First-principles data

r2SCAN with the RPA's correction predicts that neutral Va$_{\mathrm{Pd}}$ in C11b Pd$_2$Hf has a RPA-corrected palladium vacancy formation energy of 2.28 eV.